Computed values

According to PBEsol+D3(BJ), a sheet of H4MgCdO4 [C2/m] (2 layers) has an effective mass of electrons of 0.38 m_e.
At the DFT (PBEsol) level, MgIr2Si [No. 225] shows a volume per atom of 13.3 Å^3/atom.
According to PBE+D3, BiSbS3 [No. 8] has a calculated maximum gap around the Fermi energy of 0.667 eV and a calculated energy gap between occupied and unoccupied states of 0.667 eV.
According to MACE-MPA-0 (machine-learned potential), the neutral Ti vacancy (V_Ti) in B2 TiRu [No. 221] (Ru-rich environment, 32 atoms per supercell) has a defect formation energy of 1.97 eV.
At the DFT (PBEsol) level, Ga3InO6 [No. 1] shows a volume per atom of 11.6 Å^3/atom.
According to AM05, a neutral Ru-on-Cu antisite (next to 2 Cu and 6 Ru) in Ru3Cu3Al2 [R-3m] (32-atom cell) has a N(E) within ~0.4 eV of E_F of 0.708 states/eV per atom.
According to HSE06@PBE, a (010)-oriented SnSiO4 surface [No. 65] (13.0 Å thin film) has a calculated E_g of 3.04 eV.
According to DFT (r2SCAN), a (101)-oriented Ni2B surface [No. 140] (4.8 Å thin film) has an avg. NN distance r_NN of 2.032 Å, a slab thickness d between the centres of the outermost atoms of 3.502 Å and a separation of the closest pair of atoms of 2.030 Å.